{"formula": "In on Si's site near the interface of amorphous SiO2 on amorphous InGaZnO4 (model 2)", "case": "0.3 Å into the amorphous SiO2 from interface 1, at a site bonded to 4 O", "xc": "TASK", "remark": "one site in one model; one charge is only metastable; the same calculation in HSE06 missed its lab check", "ε(0/-1) − E_VBM, a-InGaZnO4 [eV]": -0.14}
{"formula": "indium on the hafnium site near the interface of a-HfO2 on a-InGaZnO4", "case": "z = 5.7 Å into a-HfO2 (z = 0 at interface 1), bonding neighbors: 7 O", "xc": "TASK", "remark": "one site in one model; a metastable level in HSE06; involves a charge at which the stack's own anions bond to each other; not converged with the cell's size; the same calculation in HSE06 missed its lab check", "ε(+1/0) − E_VBM, a-InGaZnO4 [eV]": 1.12}
{"formula": "F interstitial near the amorphous Al2O3/amorphous InGaZnO4 interface", "case": "0.2 Å from interface 1 in a-Al2O3, bonded to 2 Al for q = +1 and to 3 Al for q = -1", "xc": "HISS", "remark": "one site in one model; includes a wider rearrangement of the stack; involves a charge at which the stack's own anions bond to each other; the defect moves or rebonds away from this site; the same calculation in HSE06 missed its lab check", "ε(+1/-1) − E_VBM, a-InGaZnO4 [eV]": 1.78}